Simulation summary

We ran rev-vdW-DF2 on SbAsSSe2 (space group Cm) and found that its median of the energy distribution of optical transitions is 2.139 eV and its excess enthalpy over a mechanical mixture of R-3m Sb2SSe2 and R-3m As2SSe2 is 5.534 meV/atom.